With CHGNet 0.3.0 (machine-learned potential), we obtain for PbCr2O5 [No. 11] (remark: not the ground state) a volume of 14 Å³ per atom.
With LDA, we obtain for full-Heusler MnCo2Si (+1.6% (001) biaxial strain) a calculated band gap of 0.0 eV. In the lab, unstrained MnCo2Si (full-Heusler, Fm-3m) shows a band gap of 0 eV (metallic, no gap).
With HSE06, we obtain for CaBi2SnO6 [No. 146] (remark: doubtful: it includes the strain energy of another functional's geometry) a formation energy of -1.7 eV per atom.
With LDA, we obtain for BaAuP [No. 187] a density of states within about 0.2 eV of the Fermi level of 0.147 states/eV per atom.
With mBJ, we obtain for Sn4S3Te [No. 38] (+0.8% (100) biaxial strain) a calculated band gap of 0.2 eV.
With rVV10, we obtain for TaI3Br [No. 12] a lowest optical phonon at the zone centre (negative if imaginary) of 38.19 cm⁻¹.
Calculations on SnV2S5Te [No. 156] with HSE06+D3(BJ) (remark: doubtful: it includes the strain energy of another functional's geometry) yield a formation energy of -0.7 eV per atom.
Calculations on HfTi3Si4 [No. 47] with r2SCAN yield a formation energy of -0.5 eV per atom.